## Si–O–Si(CH2)(O) dimer terminated by F (left) and NH2 (right) at +0.1% strain
r2SCAN ΔSCF with a full core hole results
N 1s shift: 0.62 eV
Si 2p shift of the left atom: 2.08 eV

## dimerized H3C–Si(NH)–Si–H surface strained by +1.5%
VASP (PBE, half hole) results
N 1s shift: -1.44 eV
Si 2p shift of the left atom: 0.43 eV
Si 2p shift of the right atom: 0.01 eV

## bridged dimer structure H3C–Si(O)–O–Si(NH)–OH
Quantum ESPRESSO (PBE, equivalent core) results
N 1s shift: -1.22 eV
Si 2p shift of the right atom: 1.87 eV

## NC–Si(O)–O–Si–F dimers at +1.5% strain
VASP (PBE, half hole) results
N 1s shift: -1.01 eV
Si 2p shift of the right atom: 1.78 eV

## NC–Si–S–Si–F dimers
VASP (PBE, initial state) results
N 1s shift: -0.99 eV
Si 2p shift of the right atom: 0.78 eV

## +0.5%-strained, O-bridged dimer structure NC–Si–O–Si–OH
r2SCAN ΔSCF with a full core hole results
N 1s shift: -0.82 eV
Si 2p shift of the left atom: 1.58 eV
Si 2p shift of the right atom: 1.36 eV

## CH2-bridged dimer H2N–Si(O)–CH2–Si–OH subjected to +0.5% strain
VASP (PBE, half hole) results
N 1s shift: 0.05 eV
Si 2p shift of the right atom: 0.98 eV

## H3C–Si(NH)–O–Si(O)–H dimer under +1.5% strain
VASP (PBE, half hole) results
N 1s shift: -1.78 eV
Si 2p shift of the right atom: 1.58 eV

## H2N-Si-Si(NH)-Cl dimer structure (ε = +1.5%)
VASP (PBE, initial state) results
N 1s shift: -0.41 eV

## H–Si(NH)–CH2–Si–OH dimers at +0.5% strain
Quantum ESPRESSO (PBE, equivalent core) results
N 1s shift: -1.03 eV
Si 2p shift of the right atom: 1.27 eV

## F–Si–CH2–Si(NH)(O)–H dimer under a strain of +2%
r2SCAN ΔSCF with a full core hole results
N 1s shift: -0.72 eV
Si 2p shift of the right atom: 2.04 eV

## surface of H2N–Si–NH–Si–Br dimers at an applied strain of +0.5%
VASP (PBE, half hole) results
N 1s shift: -0.67 eV
Si 2p shift of the right atom: 1.04 eV